1. interstitial Co in a-SiOₓ with stoichiometry parameter x = 1.75, q = 0, average of the lowest-energy sites of the cells: PBEsol on r2SCAN geometries (remark: not checked against measurements; the glass is a bond-switching model) incorporation energy with respect to bulk Co 3.00 eV, solution energy relative to a free cobalt atom -2.82 eV
2. ScAl (Pm-3m), Li on Sc's site: PBEsol on r2SCAN geometries (remark: not checked against measurements) Li impurity formation energy, referenced to bulk Li and bulk Sc 0.53 eV
3. Ta (Im-3m), Cr on a lattice site: PBEsol on r2SCAN geometries (remark: not checked against measurements) heat of solution of Cr from bulk chromium 0.45 eV
4. interstitial Ag atom in borosilicate glass with a B:Si ratio of 4:15, defect charge -1, EF at mid-gap, mean over cells (lowest-energy site in each): r2SCAN (remark: not checked against measurements; the glass is a bond-switching model) incorporation energy with respect to bulk Ag 4.41 eV, solution energy relative to a free silver atom 1.53 eV
5. Ti3SiC2 (P6_3/mmc), one H atom captured by the Si monovacancy, H coordinated by 3 Ti, vacancy formation energy included, H referenced to H2 gas and removed Si to elemental Si: RPBE on rescaled r2SCAN geometries (remark: not checked against measurements) solution energy without ZPE correction 1.36 eV, ZPE-corrected solution energy (ZPE from r2SCAN) 1.43 eV
6. HfN (Fm-3m), Sn interstitial: r2SCAN (remark: not checked against measurements; it pushes an atom of N off its site) heat of solution of Sn from bulk tin 13.15 eV
7. TaSi2 (P6222), interstitial Rh: RPBE on r2SCAN geometries (remark: not checked against measurements) heat of solution of Rh from bulk rhodium 2.08 eV
8. Ni3Si (Pm-3m), Sc incorporated on the Ni sublattice, chemical potentials bounded by the elemental phases or spontaneous vacancy formation, competing compounds not considered: PBEsol on r2SCAN geometries (remark: not checked against measurements) defect formation energy of dissolved Sc, Ni-rich chemical potentials, bulk Sc reference 0.49 eV, defect formation energy of dissolved Sc, Si-rich chemical potentials, bulk Sc reference -0.22 eV
9. TaN (P-62m), Ga incorporated on the N sublattice, chemical potentials bounded by the elemental phases or spontaneous vacancy formation, competing compounds not considered: r2SCAN (remark: not checked against measurements; may not be converged with the cell's size) defect formation energy of dissolved Ga, Ta-rich chemical potentials, bulk Ga reference 5.22 eV, defect formation energy of dissolved Ga, N-rich chemical potentials, bulk Ga reference 7.92 eV
10. RuTi (Pm-3m), Pd incorporated on the Ru sublattice, chemical potentials bounded by the elemental phases or spontaneous vacancy formation, competing compounds not considered: optB86b-vdW on r2SCAN geometries (remark: not checked against measurements) defect formation energy of dissolved Pd, Ru-rich chemical potentials, bulk Pd reference 0.76 eV, defect formation energy of dissolved Pd, Ti-rich chemical potentials, bulk Pd reference -0.77 eV
11. extra Cd atom in porous organosilicate glass (SiCOH) with two methyl groups to three Si, defect charge +2, EF at mid-gap, mean over cells (lowest-energy site in each): PBEsol on r2SCAN geometries (remark: not checked against measurements; the glass is a bond-switching model) incorporation energy with respect to bulk Cd 3.84 eV, solution energy relative to a free cadmium atom 2.64 eV
12. TiC (Fm-3m), one Cl atom captured by the C monovacancy, 6 Ti and 12 C around the Cl atom, energy to form the vacancy counted, Cl2 gas as the Cl source, removed C placed in a pure C reservoir: r2SCAN+rVV10 on rescaled r2SCAN geometries (remark: not checked against measurements) solution energy without ZPE correction 0.22 eV, ZPE-corrected solution energy (ZPE from r2SCAN) 0.27 eV
13. Ni2Al3 (P-3m1), one Cl atom captured by the Ni monovacancy, Cl coordinated by 4 Al, vacancy formation energy included, Cl from HCl releasing H2, removed Ni referenced to elemental Ni: PBEsol on rescaled r2SCAN geometries (remark: not checked against measurements) solution energy without ZPE correction 3.35 eV, ZPE-corrected solution energy (ZPE from r2SCAN) 3.34 eV
14. Mo2C (Pbcn), Pd incorporated on the Mo sublattice: PBEsol on r2SCAN geometries (remark: not checked against measurements) Pd impurity formation energy, referenced to bulk Pd and bulk Mo 1.56 eV
15. TiTaN2 (I41/amd), Pd on N's site, an ordered alloy: optB86b-vdW on r2SCAN geometries (remark: not checked against measurements) Pd impurity formation energy, referenced to bulk Pd and N2 5.99 eV
16. IrAl (Pm-3m), Li incorporated on the Al sublattice: RPBE on r2SCAN geometries (remark: not checked against measurements; may not be converged with the cell's size) Li impurity formation energy, referenced to bulk Li and bulk Al -0.13 eV
17. MoP (P-6m2), Si incorporated on the Mo sublattice: RPBE on r2SCAN geometries (remark: not checked against measurements) Si impurity formation energy, referenced to bulk Si and bulk Mo 3.70 eV
18. Ti2AlN (P6_3/mmc), Ag incorporated on the Al sublattice: optB86b-vdW on r2SCAN geometries (remark: not checked against measurements) Ag impurity formation energy, referenced to bulk Ag and bulk Al 1.05 eV
19. WC (P-6m2), Rh on C's site: RPBE on r2SCAN geometries (remark: not checked against measurements) Rh impurity formation energy, referenced to bulk Rh and diamond 7.26 eV
20. TiAlN2 (I4_1/amd), In interstitial, chemically ordered alloy: optB86b-vdW on r2SCAN geometries (remark: not checked against measurements; it pushes an atom of Ti off its site) heat of solution of In from bulk indium 12.39 eV
21. WN (Pm-3m), interstitial Ca: r2SCAN (remark: not checked against measurements) heat of solution of Ca from bulk calcium 0.90 eV
22. Ta4N3 (I4/mmm), Mn interstitial, NaCl-derived structure with ordered structural vacancies: optB86b-vdW on r2SCAN geometries (remark: not checked against measurements) heat of solution of Mn from bulk manganese 4.44 eV
23. excess Au atom in non-crystalline SiO2, defect charge -1, EF at mid-gap, mean over cells (lowest-energy site in each): PBEsol on r2SCAN geometries (remark: not checked against measurements; a learned potential made the glass) incorporation energy with respect to bulk Au 3.92 eV, solution energy relative to a free gold atom 0.19 eV
24. NiSi (Pnma), Hf incorporated on the Ni sublattice, chemical potentials bounded by the elemental phases or spontaneous vacancy formation, competing compounds not considered: optB86b-vdW on r2SCAN geometries (remark: not checked against measurements) defect formation energy of dissolved Hf, Ni-rich chemical potentials, bulk Hf reference 2.16 eV, defect formation energy of dissolved Hf, Si-rich chemical potentials, bulk Hf reference 1.18 eV